Computed values

LAK run on CrB-type VB finished: density of states within about 0.2 eV of the Fermi energy = 0.283 states/eV per atom, average Fermi velocity = 4.175 10⁵ m/s
r2SCAN run on magnesium palladium oxide Mg2PdO3 in Immm finished: density of states within about 0.2 eV of the Fermi energy = 0.580 states/eV per atom
vdW-DF run on TiSnS2Se2 in C2/m, +1.6% biaxial strain in the (100) plane finished: density of states within about 0.2 eV of the Fermi energy = 0.246 states/eV per atom
r²SCAN+rVV10 run on Fe4STe3 in P4mm, +1.5% biaxial strain in the (001) plane finished: density of states within about 0.2 eV of the Fermi energy = 0.751 states/eV per atom, spin polarisation near the Fermi level = -23.15 %, maximum site-projected spin moment = 3.042 μB
PBEsol run on Ba2MgAgAl4 in C2/m, +0.8% uniaxial strain along [010] finished: density of states within about 0.2 eV of the Fermi energy = 0.714 states/eV per atom, energy difference ΔE with respect to the unstrained lattice = 0.356 meV per atom, tension-positive uniaxial stress = 0.502 GPa
PBEsol run on LaNi2In intermetallic in Amm2 finished: density of states within about 0.2 eV of the Fermi energy = 0.483 states/eV per atom, average Fermi velocity = 3.392 10⁵ m/s, structural energy difference relative to the Pmma form = 82.13 meV per atom
LAK run on VCr4Mo2 intermetallic in R-3m finished: density of states within about 0.2 eV of the Fermi energy = 0.504 states/eV per atom
r2SCAN run on La4Rh4AlIn intermetallic in C2/m finished: density of states within about 0.2 eV of the Fermi energy = 0.725 states/eV per atom
LAK run on Co3Ga intermetallic in Fm-3m finished: density of states within about 0.2 eV of the Fermi energy = 0.819 states/eV per atom, average Fermi velocity = 3.054 10⁵ m/s, spin polarisation near the Fermi level = -66.53 %, maximum site-projected spin moment = 2.244 μB
r2SCAN run on Zr2Au4Mg3 intermetallic in C2/m, on the lattice of Zr2Au4Zn3 finished: density of states within about 0.2 eV of the Fermi energy = 0.506 states/eV per atom
r2SCAN run on Ca2HfSnPN3 in Pm finished: density of states within about 0.2 eV of the Fermi energy = 0.022 states/eV per atom
PBEsol run on PbGeSi in P-3m1, +2.4% biaxial strain in the (0001) plane finished: density of states within about 0.2 eV of the Fermi energy = 0.513 states/eV per atom, mean in-plane stress σ_∥ (positive = tensile) = 1.613 GPa
r2SCAN run on Nb2W5 intermetallic in R-3m, +1% biaxial strain in the (11-20) plane finished: density of states within about 0.2 eV of the Fermi energy = 0.391 states/eV per atom, energy difference ΔE with respect to the unstrained lattice = 4.279 meV per atom, mean in-plane stress σ_∥ (positive = tensile) = 4.233 GPa
HSE06 run on GeSe in P6_3/mmc, +2.4% biaxial strain in the (10-10) plane finished: density of states within about 0.2 eV of the Fermi energy = 0.057 states/eV per atom, energy difference ΔE with respect to the unstrained lattice = 8.539 meV per atom, mean in-plane stress σ_∥ (positive = tensile) = 2.462 GPa
r2SCAN run on Y3Ni intermetallic in Cmcm finished: density of states within about 0.2 eV of the Fermi energy = 1.346 states/eV per atom
vdW-DF-C09 run on titanium tantalum selenide TiTaSe4 in C2/m, on the lattice of HfTaSe4 finished: density of states within about 0.2 eV of the Fermi energy = 0.566 states/eV per atom